## corundum (Al2O3), vacancy-Mg pair (V(O)–Mg(Al)), in its lowest form at each charge
r²SCAN results
remark: not checked against measurements
relaxation volume at charge -1, Fermi level at the top of the valence band: 2.9 Å³
relaxation volume (charge state -1, electron reservoir at the CBM): -5.0 Å³
strain derivative of the defect formation energy, dE_f/dε, for biaxial tension in the (001) plane, q = -1, EF at the VBM: -164 meV/%
lowest slope of formation energy vs. tensile strain among defect orientations, uniaxial stress along [100], charge -1, Fermi level at the valence band maximum: -67 meV/%
formation energy change per unit tensile strain under [100] uniaxial stress, highest value over orientations, q = -1, EF at the valence band maximum: -51 meV/%

## sinoite (Si2N2O), N-on-O antisite (N(O)), in its lowest form at each charge
HSE06 results
remark: not checked against measurements
relaxation volume at charge -1, Fermi level at the top of the valence band: 4.1 Å³
relaxation volume (charge state -1, electron reservoir at the CBM): -5.2 Å³
strain derivative of the defect formation energy, dE_f/dε, for biaxial tension in the (001) plane, q = -1, EF at the VBM: -100 meV/%
linear coefficient of E_f(ε) for uniaxial stress in the [100] direction, ε > 0 in tension, charge state -1, εF at the VBM: -91 meV/%

## Si, Hf at an interstitial site (Hf(i)), in its lowest form at each charge
r²SCAN results
remark: the spin is unsure
relaxation volume at charge +2, Fermi level at the top of the valence band: 16.2 Å³
relaxation volume (charge state +2, electron reservoir at the CBM): 10.5 Å³
strain derivative of the defect formation energy, dE_f/dε, for biaxial tension in the (001) plane, q = +2, EF at the VBM: -124 meV/%
lowest slope of formation energy vs. tensile strain among defect orientations, uniaxial stress along [110], charge +2, Fermi level at the valence band maximum: -64 meV/%
formation energy change per unit tensile strain under [110] uniaxial stress, highest value over orientations, q = +2, EF at the valence band maximum: -52 meV/%

## HfO2 in Pca21, Mg on Hf's site next to a vacancy of O, in its lowest form at each charge
HSE06 results
remark: not checked against measurements
Ω_rel at q = 0: 0.3 Å³
biaxial strain coefficient of the formation energy, (001) plane, tensile strain positive, charge state q = 0: 57 meV/%
strain derivative of the defect formation energy under uniaxial tension along [100], charge state 0: 31 meV/%

## 4H-SiC in P63mc, Ca on Si's site, in its lowest form at each charge
DD-r2SCAN results
remark: not checked against measurements
relaxation volume at charge -1, Fermi level at the top of the valence band: 14.1 Å³
relaxation volume (charge state -1, electron reservoir at the CBM): 13.6 Å³
strain derivative of the defect formation energy, dE_f/dε, for biaxial tension in the (001) plane, q = -1, EF at the VBM: -387 meV/%
lowest slope of formation energy vs. tensile strain among defect orientations, uniaxial stress along [100], charge -1, Fermi level at the valence band maximum: -157 meV/%
formation energy change per unit tensile strain under [100] uniaxial stress, highest value over orientations, q = -1, EF at the valence band maximum: -153 meV/%

## HfZrO4 in Pc, No. 7, Ga-for-Hf substitution (Ga(Hf)), an ordered alloy, in its lowest form at each charge
HSE06 results
remark: not checked against measurements
relaxation volume at charge -1, Fermi level at the top of the valence band: -0.2 Å³
relaxation volume (charge state -1, electron reservoir at the CBM): -1.9 Å³
strain derivative of the defect formation energy, dE_f/dε, for biaxial tension in the (001) plane, q = -1, EF at the VBM: 5 meV/%
linear coefficient of E_f(ε) for uniaxial stress in the [100] direction, ε > 0 in tension, charge state -1, εF at the VBM: -4 meV/%

## GaN, Sb-for-Ga substitution (Sb(Ga)), in its lowest form at each charge
HSE06 results
remark: not checked against measurements
Ω_rel at q = 0: 11.3 Å³
biaxial strain coefficient of the formation energy, (001) plane, tensile strain positive, charge state q = 0: -127 meV/%
strain derivative of the defect formation energy under uniaxial tension along [100], charge state 0: -43 meV/%

## Rh in Fm-3m, Cr on Rh's site next to a vacancy of Rh, in the lowest form on its migration path
r²SCAN results
remark: the same calculation in PBEsol missed its lab check
V_rel: -5.3 Å³